| formula | space group | system | method | remark | result |
|---|---|---|---|---|---|
| Cr2HfO8 | P-1 | - | r²SCAN+rVV10 | - | bulk modulus 38 GPa |
| Hf6CsO11N | C2/c | - | DFT-r2SCAN | - | volume 18.4 Å³/atom |
| ZnMn3Sc8O16 | P-4m2 | - | DFT-HSE06 | - | theoretical band gap 4.63 eV |
| NiCuO2 | C2/m | - | r²SCAN+U | - | shear modulus 71 GPa; Young's modulus 188 GPa |
| AgBa6S5 (131) | C2/m | - | r²SCAN+rVV10 | - | work function 1.95 eV |
| Al3Ga5GeO14 | Cm | - | DFT-r2SCAN | - | volume 10.2 Å³/atom |
| Pt4LiCs7Br8Cl16 | Cmm2 | - | HSEsol | - | magnetic moment 0.00 μB/atom |
| NH4Mo3S6·NH3 | Pm | - | r²SCAN+rVV10 | the magnetic order is undecided | largest atomic moment 0.47 μB; magnetisation 0.00 T; size of the spin polarisation at Fermi level 0.00 %; lead of parallel spins over the best other order -1 meV per magnetic atom |
| Al5Nb2Zr2Mg | R-3m | compare: mixture | DFT (LDA) | - | volume in LDA 17.01 Å³ per atom; formation energy in LDA -0.360 eV per atom |
| PdLi2GeO4 | Pnnm | - | DFT-r2SCAN | - | density 5.59 g/cm³; energy above competing phases 217 meV/atom; cohesive energy 4.32 eV/atom |
| GaPt2Cs | I-42d | - | DFT-HSE06 | - | theoretical band gap 0.00 eV |
| Bi3Mg4 | P-3m1 | - | r²SCAN+rVV10 | - | density 5.97 g/cm³; energy above competing phases 89 meV/atom; cohesive energy 2.34 eV/atom; states at Fermi level 0.30 per eV per atom |